CaP4 [P41212] / r2SCAN+rVV10 / formation energy: -0.6 eV per atom